- rhombohedral Bi2Sb2S3Se3 (#160): PET-OMat-S+D3(BJ) (machine-learned potential) energy of formation -0.35 eV per atom
- InGaSeTe (P-6m2): r²SCAN+D3(BJ) lattice constant a 4.047 Å, lattice constant c 16.97 Å, density 5.399 g/cm³, mean distance to the nearest neighbour 2.595 Å